Compound & Symmetry & Case & Theory & Electron affinity χ [eV] \\
\hline
(11-20) PbSnSSe surface & R3m & t_film = 10.5 Å & WC & 3.87 \\
(11-20) InGaAl2Sb4 surface & R3m & t_film = 4.4 Å & DFT (PBE) & 3.73 \\
InS & C2/m & two-dimensional (2D) nanosheet, layer count 2 & DFT-LDA & 4.20 \\
GeSc2Se2Te2 & Imm2 & (100) surface, 14.0 Å film & DFT (PBEsol) & 4.22 \\